Computed values

transition-state theory on rev-vdW-DF2//r²SCAN+rVV10 (no better than guessing on published processes) run on clean Ru(0001) vs. SiOCH modelled as methylated a-SiO2 with 2.8 Si-CH3/nm² and 1.4 OH/nm², initial uptake of bis(ethylcyclopentadienyl)ruthenium after the inhibitor trimethylamine (100 Pa; a full layer wherever it stays), precursor partial pressure 10 Pa (remark: this method missed its lab check on sticking probabilities; first steps on ideal surfaces, not a film's selectivity; one patch of a glass that a learned potential made; the limits are for a further step that takes 1 s or no time; the slab may have a lower form; this approach missed its lab check on selectivity; uptake on Ru(0001) is rough; uptake on SiOCH may be too high) finished: lower limit of log10 of the uptake rate on Ru(0001) over that on SiOCH (150 °C) = 8.9, upper limit of log10 of the uptake rate on Ru(0001) over that on SiOCH (150 °C) = 11.8